Simulation summary

We ran HSE06 on HfCu4Ga [F-43m] and found that its calculated band gap is 0.00 eV.
When Pd3Hg [I4/mmm] (on the lattice of Pd3In) is calculated with PBEsol, the calculated band gap is 0.00 eV.